{"formula": "β-cupric hypophosphite", "xc": "r²SCAN+rVV10", "mean spins with what they induce (Cu) [μB]": 1}
{"formula": "Cs₂AuF₄", "sg": "P4/mmm, no. 123", "xc": "r²SCAN", "mean spins with what they induce (Au) [μB]": 1}
{"formula": "Sr₂RhTeO₆", "sg": "C2/m, no. 12", "xc": "r²SCAN", "mean spins with what they induce (Rh) [μB]": 1}
{"formula": "TlVHCl₆", "sg": "P1, no. 1", "xc": "r²SCAN+U+rVV10", "mean spins with what they induce (V) [μB]": 1}
{"formula": "FeAuBr₃Cl", "sg": "P1, no. 1", "xc": "r²SCAN+U+rVV10", "mean spins with what they induce (Fe) [μB]": 5}
{"formula": "Y₂CuB₄O₁₀", "sg": "P2₁/c, no. 14", "xc": "r²SCAN+U", "mean spins with what they induce (Cu) [μB]": 1}
{"formula": "Ag3Fe(AsO4)2", "sg": "C2/m", "xc": "r²SCAN+U", "mean spins with what they induce (Fe) [μB]": 5}
{"formula": "C₁₂H₁₂Br₆N₆Re", "sg": "P-1, no. 2", "xc": "r²SCAN+rVV10", "mean spins with what they induce (Re) [μB]": 3}
{"formula": "V₂CrGa", "sg": "P4₂/mmc, no. 131", "xc": "r²SCAN", "remark": "With all its spins parallel, the crystal lies 84 meV per spin above this order in r2SCAN, which is far less than in the model. So its spins don't follow the model, and none of these values can be relied on", "mean spins with what they induce (V) [μB]": 1.39, "mean spins with what they induce (Cr) [μB]": 2.79}
{"formula": "cesium tetrabromocuprate(II)", "sg": "Pnma, no. 62", "xc": "r²SCAN+U+rVV10", "mean spins with what they induce (Cu) [μB]": 1}
{"formula": "VNi₉Si₂", "sg": "P4/mmm, no. 123", "xc": "r²SCAN", "mean spins with what they induce (V) [μB]": 0.20}
{"formula": "MnF₅", "sg": "Pnma, no. 62", "xc": "r²SCAN+U+rVV10", "mean spins with what they induce (Mn) [μB]": 2}
{"formula": "Sr₂AlRhO₆", "sg": "Fm-3m, no. 225", "xc": "r²SCAN", "remark": "With all its spins parallel, the crystal lies 13 meV per spin above this order in r2SCAN, which is far more than in the model. So its spins don't follow the model, and none of these values can be relied on", "mean spins with what they induce (Rh) [μB]": 1.72}
{"formula": "AlVAsO6", "sg": "P42nm", "xc": "r²SCAN+U", "mean spins with what they induce (V) [μB]": 1}
{"formula": "BaVAs₂O₈", "sg": "P2₁/c, no. 14", "xc": "r²SCAN+U", "mean spins with what they induce (V) [μB]": 1}
{"formula": "CoMnS₄", "sg": "P2₁/c, no. 14", "xc": "r²SCAN", "mean spins with what they induce (Co) [μB]": 1.01, "mean spins with what they induce (Mn) [μB]": 1.01}
{"formula": "BaFe(BO₃)₂", "sg": "P-1, no. 2", "xc": "r²SCAN+U", "mean spins with what they induce (Fe) [μB]": 4}
{"formula": "AgNiSe₂", "sg": "R-3m, no. 166", "xc": "r²SCAN", "mean spins with what they induce (Ni) [μB]": 0.92}
{"formula": "AcFeO₃", "sg": "Imma, no. 74", "xc": "r²SCAN", "mean spins with what they induce (Fe) [μB]": 4.68}
{"formula": "manganese gallium sulfide", "sg": "Pm, no. 6", "xc": "r²SCAN", "mean spins with what they induce (Mn) [μB]": 4.92}
{"formula": "BaFeAl3", "sg": "Pm-3m", "xc": "r²SCAN", "remark": "With all its spins parallel, the crystal lies 43 meV per spin above this order in r2SCAN, which is far less than in the model. So its spins don't follow the model, and none of these values can be relied on", "mean spins with what they induce (Fe) [μB]": 1.18}
{"formula": "Ca₂RhRuO₆", "sg": "P2₁/c, no. 14", "xc": "r²SCAN", "mean spins with what they induce (Ru) [μB]": 3}
{"formula": "Ca₂MgIrO₆", "sg": "C2/m, no. 12", "xc": "r²SCAN", "mean spins with what they induce (Ir) [μB]": 2.79}
{"formula": "YIn", "sg": "P4/mmm", "xc": "r²SCAN", "mean spins with what they induce (Y) [μB]": 0.31}
{"formula": "LiEu₄B₃N₆", "sg": "Im-3m, no. 229", "xc": "r²SCAN+U", "mean spins with what they induce (Eu) [μB]": 6.99}
{"formula": "Ag₃OsBr₂F₆", "sg": "C2/m, no. 12", "xc": "r²SCAN", "mean spins with what they induce (Os) [μB]": 3}
{"formula": "Ag₂MnSiS₄", "sg": "I-42m, no. 121", "xc": "r²SCAN", "mean spins with what they induce (Mn) [μB]": 5}
{"formula": "ordered RuBr₀.₅Cl₂.₅", "sg": "Pmmn, no. 59", "xc": "r²SCAN", "mean spins with what they induce (Ru) [μB]": 0.31}
{"formula": "Co₂AgZn₃", "sg": "Cmmm, no. 65", "xc": "r²SCAN", "mean spins with what they induce (Co) [μB]": 1.51}
{"formula": "LaYTi₂O₆", "sg": "Pmc2₁, no. 26", "xc": "r²SCAN+U", "mean spins with what they induce (Ti) [μB]": 1}
{"formula": "Ba₂GaTiSe₅", "sg": "Cmc2₁, no. 36", "xc": "r²SCAN+rVV10", "mean spins with what they induce (Ti) [μB]": 1}
{"formula": "V₂Rh₃In", "sg": "P4/mmm, no. 123", "xc": "r²SCAN", "mean spins with what they induce (V) [μB]": 1.15}